Simulation summary

At the DFT (PBEsol) level, N on the C site (site 3 of 4) in trigonal Nb3Ti3Hf2C4 [P3m1, no. 156] (1 out of 16) shows a substitution energy of -1.63 eV. According to DFT (PBEsol), Rh substituting for Co in TiCo4Pt [F-43m] (1 in 16) has a substitution energy of 0.34 eV. According to MS-PBEl, S on the Se site (site 5 of 7) in monoclinic ScY4Se7 [Cm, no. 8] (1 out of 21) (remark: doubtful: it includes the strain energy of another functional's geometry) has a substitution energy of -0.29 eV. At the optB88-vdW level, Sb on the Te site (site 3 of 3) in a sheet of Zr2HfSe3Te3 (1 out of 9) (remark: doubtful: it includes the strain energy of another functional's geometry) shows a substitution energy of 1.37 eV. At the r2SCAN meta-GGA level, Si on the Ga site in tetragonal GaCuBe2S4 [I-42m, no. 121] (1 out of 4) shows a substitution energy of 2.60 eV. At the DFT-LDA level, Pd on the Ge site in stannite copper cadmium germanium selenide [I-42m, no. 121] (1 out of 5) (remark: doubtful: it includes the strain energy of another functional's geometry) shows a substitution energy of 1.23 eV. According to r²SCAN+rVV10, S substituting for O (site 2 of 4) in FeNbO4 [C2/m] (1 in 24) (remark: not the ground state; doubtful: it includes the strain energy of another functional's geometry) has a substitution energy of 3.43 eV. According to r2SCAN meta-GGA, Lu on the Ca site in orthorhombic ZnCaO2 [Pnma, no. 62] (1 out of 8) has a substitution energy of 0.17 eV.